DFT (r2SCAN) gives ReMnSi in Pnma an atomic volume of 12.9 Å³/atom.

DFT (r2SCAN) gives ScRh2Sb in I4/mmm an atomic volume of 16.4 Å³/atom.

DFT (r2SCAN) gives LaPt in Cmcm, #63 (spin-unpolarized) an atomic volume of 25.3 Å³/atom.

DFT (r2SCAN) gives K$_2$Ca$_8$O$_9$ in R$\bar{3}$m, #166 an atomic volume of 16.3 Å³/atom.